{"compound": "hexagonal cobalt metal (Co)", "space_group": "P63/mmc", "system": "in uniaxial strain normal to (0001), lateral lattice held", "method": "GGA-PBEsol", "remark": "past the first instability in PBEsol", "net magnetic moment M per 2-atom cell at tensile strain ε = 12% [μB]": 3.38, "net magnetic moment M per 2-atom cell at tensile strain ε = 15% [μB]": 3.43, "net magnetic moment M per 2-atom cell at tensile strain ε = 18% [μB]": 3.47, "net magnetic moment M per 2-atom cell at tensile strain ε = 21% [μB]": 3.51, "net magnetic moment M per 2-atom cell at tensile strain ε = 24% [μB]": 3.55, "net magnetic moment M per 2-atom cell at tensile strain ε = 27% [μB]": 3.58}
{"compound": "CoFe", "space_group": "Pm-3m", "system": "in shear on (110) along [001], other stresses relaxed", "method": "GGA-PBEsol", "total magnetic moment per 2-atom cell at 17.5% shear strain [μB]": 4.48}